Computed values

PbGeBr<sub>2</sub>Cl<sub>2</sub> (space group P1, no. 1) by r2SCAN, of the electrons alone, at long wavelengths -> birefringence 0.179, refractive index 2.112
tetragonal BiOI by r2SCAN, of the electrons alone -> birefringence 0.444, refractive index 2.644
potassium beryllium fluoride (K<sub>2</sub>BeF<sub>4</sub>) (space group Pnma, no. 62) by r2SCAN, of the electrons alone, at long wavelengths -> birefringence 0.007, refractive index 1.395
LaTeBr (space group Pmmn, no. 59) by r2SCAN, of the electrons alone -> birefringence 0.508, refractive index 2.273